DFT results

- Ta4W5 (I4/mmm, tetragonal): HISS average volume per atom 16.6 Å³/atom